Computed values

G₀W₀@r2SCAN, with the vacuum from r2SCAN run on Y3ScO6 [R3], (11-20) surface (remark: a learned potential puts a cut that couldn't be used 0.20 J/m² lower) finished: G0W0 electron affinity of the most stable surface = 0.84 eV, IP (G0W0, most stable surface) = 7.66 eV
G₀W₀@r2SCAN, with the vacuum from r2SCAN run on Mg2ScO2(BO3) [Pbam], (111) surface plane (remark: about 0.4 eV less on a face of like energy) finished: G0W0 electron affinity of the most stable surface = 0.57 eV, IP (G0W0, most stable surface) = 7.68 eV